First-principles data

MACE-MPA-0 (machine-learned potential) gives rhombohedral CCaMgO₆Si (R3) a formation energy of -2.51 eV per atom.
DFT-LDA predicts that rhombohedral CdPbTe₂ (R3̄m) has a formation energy of -0.30 eV per atom.
DFT (PBE) predicts that Hf4CP4 (I4/mmm) (remark: doubtful: it includes the strain energy of another functional's geometry) has a formation energy of -0.60 eV per atom.
DFT (r2SCAN) gives monoclinic AlGaN₃Y (Cc) (remark: doubtful: it includes the strain energy of another functional's geometry) a formation energy of -1.36 eV per atom.
DFT (PBEsol) gives CsCl-type rubidium iodide a formation energy of -1.64 eV per atom. Experimentally, RbI (Fm-3m) has a formation enthalpy of -328.4 kJ/mol (298 K).
optB88-vdW gives monoclinic Mo₂ReS₃Se₃ (Cm) (remark: doubtful: it includes the strain energy of another functional's geometry) a formation energy of -0.64 eV per atom.
DFT (r2SCAN) predicts that hexagonal Mo₃N₄V (P6₃/mmc) (remark: doubtful: it includes the strain energy of another functional's geometry) has a formation energy of -0.68 eV per atom.
MACE-MPA-0+D3(BJ) (machine-learned potential) gives TiNiGe (Pnma) a formation energy of -0.74 eV per atom.